{"formula": "Se on S's site beside a vacancy of S across the layer in free-standing monolayer 2H-WS2", "xc": "r²SCAN+rVV10", "remark": "not checked against measurements", "formation energy when neutral (from solid Se and α-S) [eV]": 3.62}